Simulation summary

compound	symmetry	system	method	volume per atom [Å3/atom]
GaAlBAs2P	P1, No. 1	P1 order with 50% unlike pairs	HSE06	19
ZrAg3	Pm-3m, No. 221	-	r2SCAN+rVV10	19
IrCo5Ni	Cmmm, No. 65	+1% biaxial strain in the (100) plane	MACE-MPA-0 (machine-learned potential)	12
BaYCuNiO5	P4mm, No. 99	-	PET-OMat-S (machine-learned potential)	13
W3S2	I4/mmm, No. 139	-	LDA	16
ordered Sr0.5Ca0.5PdO3	Amm2, No. 38	-1.6% uniaxial strain along [010]	r2SCAN	12
Ba4PdCuZn2	P-6m2, No. 187	-	HSE06+D3(BJ)	35
TiW5	C2/m	-	PBEsol	16